Computed values

Task: estimate the DD-RSH-CAM result for a $\mathrm{In_{Bi}}$ center in rhombohedral dibismuth triselenide (R$\bar{3}$m) (remark: a further charge may be stable; this method missed its lab check).
Answer: only thermodynamically stable charge state 0.00 e

Q: What does r²SCAN+rVV10 with HSE06 band edges give for a $\mathrm{Ar_{i}}$ center in 2H-molybdenum(IV) selenide (remark: a lower state may be missing)?
A: The only thermodynamically stable charge state is 0.00 e.